First-principles data

[r2SCAN+rVV10] Al2Te5Zn4 in I4_1/amd, (103) surface: surface energy σ = 0.57 J/m2